{"compound": "BiNpO4(OH)2", "space_group": "P-1", "method": "r2SCAN meta-GGA", "splitting between the lowest and second-lowest conduction bands [eV]": 0.43, "hole mass [mₑ]": 1.7, "valence-band density-of-states effective mass [mₑ]": 2.1, "effective density of states at the valence band edge at 300 K [per cm³]": 7.6e+19, "energy separation between the two highest valence bands [eV]": 0.72}
{"compound": "HoPo", "space_group": "Fm-3m", "method": "r2SCAN+rVV10", "real relative permittivity (n² − k²) at 633 nm": -1.7, "imaginary part of the dielectric function at 633 nm": 4.3}
{"compound": "NiO6P2", "space_group": "C2/c", "method": "r2SCAN+U", "mean atoms-in-molecules (AIM) basin volume for Ni [Å3]": 8.8, "mean atoms-in-molecules (AIM) basin volume for P [Å3]": 2.8, "mean atoms-in-molecules (AIM) basin volume for O [Å3]": 14.9}
{"compound": "PSe4Th4", "space_group": "C2/m", "method": "r2SCAN+rVV10", "Th–P nearest-neighbor distance [Å]": 2.81, "Th–Se nearest-neighbor distance [Å]": 2.97}
{"compound": "Cs2H4Sr", "space_group": "I4/mmm", "method": "r2SCAN+rVV10", "ΔH_f [eV per atom]": -0.44}
{"compound": "F6Fr2KMo", "space_group": "Fm-3m", "method": "r2SCAN+U shifted to the HSE06 gap", "direct-transition absorption onset at α = 10 × 10⁴ cm⁻¹ [eV]": 8.11, "optical absorption coefficient for vertical transitions at a wavelength of 589 nm [per μm]": 0.00, "maximum theoretical PV efficiency for a 0.5-micrometer-thick absorber (direct absorption only) [%]": 0.0}
{"compound": "Ti2Co2CuAl5", "space_group": "P4/mbm", "method": "r2SCAN meta-GGA", "mean atomic volume [Å3/atom]": 14.1}
{"compound": "InNb6Zn", "space_group": "Cmmm", "method": "r2SCAN meta-GGA", "wavelength of the dip in reflectivity [nm]": 420, "reflectivity at the dip [%]": 54}
{"compound": "Ca3Ce2N6Pu", "space_group": "C2/m", "method": "r2SCAN meta-GGA", "magnetization M [Bohr magnetons per atom]": 0.33}
{"compound": "swedenborgite (Be4NaO7Sb)", "method": "r2SCAN meta-GGA", "mean atoms-in-molecules (AIM) basin volume for Na [Å3]": 8.2, "mean atoms-in-molecules (AIM) basin volume for Be [Å3]": 1.4, "mean atoms-in-molecules (AIM) basin volume for Sb [Å3]": 8.5, "mean atoms-in-molecules (AIM) basin volume for O [Å3]": 13.0}
{"compound": "IrNbSi", "space_group": "Pnma", "method": "r2SCAN meta-GGA", "interband ε_2 averaged over 800–2500 nm": 30}
{"compound": "Ca5P4", "space_group": "Cmce", "method": "r2SCAN meta-GGA", "K/G": 1.60, "longitudinal sound velocity v_L [km s⁻¹]": 6.30, "v_t [km s⁻¹]": 3.68, "mean acoustic wave velocity [km s⁻¹]": 4.08, "T_D [K]": 425, "amorphous limit of the lattice thermal conductivity [W/(m K)]": 0.93}
{"compound": "C6H12Li2O12S2", "space_group": "P-1", "method": "r2SCAN+rVV10", "K/G": 2.06, "longitudinal sound velocity v_L [km s⁻¹]": 5.01, "v_t [km s⁻¹]": 2.72, "mean acoustic wave velocity [km s⁻¹]": 3.03, "T_D [K]": 437, "amorphous limit of the lattice thermal conductivity [W/(m K)]": 1.4}
{"compound": "Pd12VZn3", "space_group": "P4/mmm", "method": "r2SCAN meta-GGA", "highest spin moment in any atom-centred sphere [Bohr magnetons]": 1.49}
{"compound": "C10H10FNO3S", "space_group": "P-1", "method": "r2SCAN with spin–orbit coupling", "hole-band spin splitting [meV]": 0.00, "linear-in-k valence-band spin-splitting parameter [eV Å]": 0.00, "energy separation of the spin-split conduction bands [meV]": 0.00, "spin-splitting parameter α of the conduction band [eV Å]": 0.00}
{"compound": "BCu2Mg2Pd4", "space_group": "I4/mmm", "method": "r2SCAN meta-GGA", "elastic tensor component C11 [GPa]": 234, "elastic tensor component C12 [GPa]": 99.6, "elastic tensor component C13 [GPa]": 110, "elastic tensor component C33 [GPa]": 185, "elastic tensor component C44 [GPa]": 33.6, "elastic tensor component C66 [GPa]": 38.3}
{"compound": "AsF5Pb", "space_group": "P1", "method": "r2SCAN meta-GGA", "mean atomic volume [Å3/atom]": 14.9}
{"compound": "CuGaNb", "space_group": "Amm2", "method": "r2SCAN meta-GGA", "mean atoms-in-molecules (AIM) basin volume for Nb [Å3]": 15.9, "mean atoms-in-molecules (AIM) basin volume for Cu [Å3]": 13.1, "mean atoms-in-molecules (AIM) basin volume for Ga [Å3]": 14.1}
{"compound": "CsFeIrO6", "space_group": "P312", "method": "r2SCAN meta-GGA", "T_MFA [K]": 536, "Weiss temperature θ_W [K]": 536}
{"compound": "AsOY2", "space_group": "R-3m", "method": "r2SCAN meta-GGA", "modulus of rigidity [GPa]": 58.9, "Young's modulus (Y) [GPa]": 149, "Poisson ratio (ν)": 0.27, "D_calc [g/cc]": 5.90, "hydrostatic bulk modulus [GPa]": 106, "A^U": 0.36}
{"compound": "CaZn2Cl6", "space_group": "C2/m", "method": "r2SCAN+rVV10", "ΔH_f [eV per atom]": -1.84}
{"compound": "AuRh2Ta", "space_group": "P4/mmm", "method": "r2SCAN meta-GGA", "real relative permittivity (n² − k²) at 633 nm": 24, "imaginary part of the dielectric function at 633 nm": 37}
{"compound": "SrAuGe", "space_group": "P-6m2", "method": "r2SCAN meta-GGA", "density of states at the Fermi level [per eV per atom]": 0.48}
{"compound": "C19H24N4O2", "space_group": "P1", "method": "r2SCAN+rVV10", "H–N nearest-neighbor distance [Å]": 1.02, "C–H nearest-neighbor distance [Å]": 1.08, "C–O nearest-neighbor distance [Å]": 1.25, "shortest C–C bond length [Å]": 1.39}